## GaAl2AsSb2 in Cm, neutral Al vacancy, 30-atom cell, from the pure elements
DFT (PBE) results
remark: doubtful: it includes the strain energy of another functional's geometry
formation energy E_f: 2.28 eV

## SrZn2Sb2 in P-3m1, (11-20) slab, 4.5 Å thick
r2SCAN meta-GGA results
CBM depth below vacuum: 2.91 eV

## BaPd2As2 in P2/m
r2SCAN meta-GGA results
density of states N(E) averaged over approximately EF ± 0.4 eV: 0.376 states/eV per atom

## orthorhombic FeTe2, (001) slab, 9.7 Å thick
DFT (PBEsol) results
remark: doubtful: it includes the strain energy of another functional's geometry
surface formation energy: 1.16 J/m^2

## cubic BN, (110) slab, 6.4 Å thick
PBE0@PBE results
calculated band gap: 4.45 eV
observed: bulk BN (zincblende, F-43m): band gap = 6.4 eV (300 K, indirect)

## CSi11 in Pmm2
r2SCAN meta-GGA results
volume: 18.2 Å^3/atom

## Ba2HfZrS6 in P21/c
DFT (PBEsol) results
volume: 24.0 Å^3/atom

## TlGaSeTe in R3m, Br substituting for Te, 1 in 7
r2SCAN+rVV10 results
remark: doubtful: it includes the strain energy of another functional's geometry
energy of substitution: 0.52 eV

## CaLaAlO4 in I4mm
vdW-DF-C09 results
remark: doubtful: it includes the strain energy of another functional's geometry
formation energy from the elements: -3.50 eV/atom

## ZnSiO3 in C2/m, (100) slab, 17.8 Å thick
MACE-MPA-0 (machine-learned potential) results
surface formation energy: 1.44 J/m^2

## TiNbO4 in I-4m2, zirconium substitutional on titanium, 1 in every 5 substituted
r2SCAN meta-GGA results
remark: doubtful
density of states N(E) averaged over approximately EF ± 0.4 eV: 0.326 states/eV per atom
near-EF spin polarization: 61.78 %

## Mg2SiGeAs4 in I-4
r2SCAN meta-GGA results
hole effective mass (harmonic mean over directions): 0.248 mₑ
Hill-averaged shear modulus GH: 31.00 GPa
Hill Young's modulus EH: 79.91 GPa
energy of mixing ΔE_mix (reference states: MgGeAs2 and MgSiAs2, both in space group I-42d): -0.466 meV atom⁻¹
Poisson's ratio (Voigt–Reuss–Hill average): 0.289
polycrystalline P-wave velocity: 5.185 km/s

## Ni3Sn2Sb2 in C2/m, (001) surface, 5.1 Å film
DFT (PBEsol) results
density of states N(E) averaged over approximately EF ± 0.2 eV: 0.573 states/eV per atom

## NbMo2 in Fmmm, (010) slab, 6.8 Å thick
DFT (PBE) results
calculated band gap: 0.00 eV

## Ga8Te3Se3S2 in P3m1, neutral vacancy on the gallium sublattice (site 2 of 8), supercell size: 48 atoms
PBE+D3(BJ) results
remark: doubtful
net spin magnetization integrated over the cell: 0.138 μ_B
maximum local spin moment: 0.015 μ_B

## GaTe in R3m
rSCAN results
electron effective mass: 0.26 mₑ